DFT results

Mo3 Se2 Te6 W1 (P3m1); r²SCAN+rVV10; mean Bader basin volume V_Bader of W 16.5 Å^3; mean Bader basin volume V_Bader of Mo 15.5 Å^3; mean Bader basin volume V_Bader of Te 29.5 Å^3; mean Bader basin volume V_Bader of Se 26.0 Å^3
Ba13 Sr3 (Amm2); r²SCAN; compression modulus 9 GPa
Pd2ZnAl8 (C2/m); r²SCAN; DOS(E_F) 0.21 per eV per atom
C4 F2 K1 O2 (P2/c); r²SCAN; electric field gradient V_zz at K 1.50 ×10²¹ V/m²; quadrupole asymmetry parameter for potassium 0.12; absolute value of eQV_zz/h at the potassium nucleus 2.18 MHz; position of the highest-frequency peak in the potassium NQR spectrum 1.09 MHz
Cs3KIn2Cl6 (C2/m); r²SCAN+rVV10; electron mass 8° off the a-axis 0.67 m₀; electron effective mass along [010] 0.68 m₀; effective mass of electrons at an angle of 8° to the normal of the ab plane 0.80 m₀
Ti2AgC (R-3m); r²SCAN; λ at the reflectance dip 430 nm; reflectivity at the bottom of the spectral dip 32 %
C8H7N3O2 (P-1); r²SCAN+rVV10; hole mass 13° off the ab-plane normal 1.1 m₀; hole effective mass at 15° from [110] 11 m₀; hole mass 21° off the bc-plane normal 15 m₀
Ba2 O9 V3 (P2_1); r²SCAN+U shifted to the HSE06 gap; photon energy hν at the 1 per micron onset of direct absorption 4.44 eV; theoretical offset of the absorption onset above the band gap 1.18 eV; photon energy hν at the 10 per micron onset of direct absorption 4.86 eV; optical absorption coefficient for vertical transitions at a wavelength of 589 nm 0.00 per μm; limiting efficiency of a 0.5-micrometre-thick solar cell based on the direct absorption spectrum 0.2 %
Sc3SBr4Cl3 (P3m1); r²SCAN+rVV10; electron effective mass in the ab plane 1.4 m₀
Ca1 Co1 Ni1 (Imma); r²SCAN; average volume per atom 15.6 Å^3/atom
C2H10N2Nd2O16S4 (P-1); r²SCAN+rVV10 shifted to the HSE06 gap; RI at 589 nm (⊥ ac plane) 1.64; refractive index at 589 nm at 33° to the c axis 1.66; principal refractive index at 589 nm (40° from a) 1.69
Ga1 In3 Sn1 (P2_1/m); r²SCAN; shortest In–Ga distance 2.87 Å; shortest Ga–Sn distance 2.94 Å